| compound | space group | case | theory | E$_{vac}$ − E$_F$ [eV] |
|---|---|---|---|---|
| Ba$_2$CuO$_3$ (001) | Immm | film 6.5 angstroms in thickness | PBEsol | 1.7 |
| MgNiO$_2$ (11$\bar{2}$0) | R$\bar{3}$m | film 6.0 angstroms in thickness | PBE | 3.8 |
| Hf2ZrSe3Te3 | - | As substituting for Te (site 1 of 3) in a sheet, 11.1% As | PBE | 5.1 |
| PdSn | - | (100)-cut slab, thickness ≈ 9 Å, Ge substituted for the outermost Sn | PBE | 4.5 |